{"formula": "Mg2CoTa2O8", "sg": "No. 15", "xc": "PBE+U", "cell volume per atom [Å3/atom]": 11.4}